First-principles data

Within r2SCAN+rVV10, the band of the antisymmetric C-H stretch of CH3 bonded to C (the lower in wavenumber of 2 such; 4 modes per cell) at the reacting site after the step Si-H* + Ir(acac)3 → Si-Ir(acac)2* + Hacac on Si(100)-(2×1):H with one H bonded to each Si of every dimer (1.2 nm² per periodic cell) (remark: not checked against measurements; the product may have lower forms) is found to have an absolute IR intensity A per cell (E-field perpendicular to the surface) of 8.4 km/mol. The band of the O-H stretch of weakly hydrogen-bonded OH bonded to Si (one mode per cell) at the reacting site before the step O-Ru(C5H5)(CO)2* + H2O → O-Ru(OH)(CO)2* + CpH (earlier: RuCpEt(CO)2 binds at O-H and loses Et as C2H6) on α-cristobalite SiO$_2$(101) surface with 4.9 single silanol groups per nm² (1.6 nm² per periodic cell) was studied in GGA-PBEsol (remark: not checked against measurements), where its absolute IR intensity A per cell (E-field perpendicular to the surface) equals 77 km/mol. The band of the bend of NH bonded to two Si (the higher in wavenumber of 2 such; 2 modes per cell) at the reacting site after the step N-H* + N-Hf(NH2)3* → (N)2Hf(NH2)2* + NH3 (earlier: HfCl4 binds at N-H and loses Cl as HCl, then NH3 replaces the grafted group's Cl with NH2, releasing HCl (three times)) on β-Si3N4(0001) with 6.0 NH2 and 6.0 NH per nm² (1.5 nm² cell) was studied in GGA-PBEsol (remark: not checked against measurements; the product may have lower forms; rough, from few k-points), where its IR band intensity per simulation cell (sum over both field directions parallel to the surface) equals 320 km/mol. Within rev-vdW-DF2, the band of the C-O stretch of O bonded to C and two Mo (the higher in wavenumber of 2 such; one mode per cell) at the reacting site after the step W(CO)6 → W(CO)5* + CO* on pristine Mo(110) slab (1.1 nm² per periodic cell) (remark: not checked against measurements; the product may have lower forms) is found to have an absolute IR intensity A per cell (E-field perpendicular to the surface) of 13 km/mol. Within GGA-PBEsol, the band of the bend of OH bonded to Ga (one mode per cell) at the reacting site before the step O-H* + Si2Cl6 → O-Si(SiCl3)Cl2* + HCl (SiCl3 = trichlorosilyl) on amorphous InGaZnO$_4$ surface carrying 6.9 × 10¹⁴ OH/cm² (1.2 nm² per periodic cell) (remark: not checked against measurements; one small patch, and a learned potential made the glass; rough, from few k-points) is found to have an IR band intensity per simulation cell (sum over both field directions parallel to the surface) of 91 km/mol. The band of the skeletal bend at C bonded to O and W (mixed with the skeletal bend at W bonded to five C and four Ru; the higher in wavenumber of 2 such; 5 modes per cell) at the reacting site after the step W(CO)6 → W(CO)5* + CO* on pristine Ru(0001) slab (1.0 nm² per periodic cell) was studied in GGA-PBEsol (remark: not checked against measurements; the product may have lower forms), where its absolute IR intensity A per cell (E-field perpendicular to the surface) equals 16 km/mol.